Calculated properties

According to r2SCAN+rVV10, RuB₂(001) [Pmmn] on a ScVO₄(101) [I4₁/amd] substrate (remark: this method failed a lab check: work of separation) has a work of separation W_sep of 1.43 J m-2.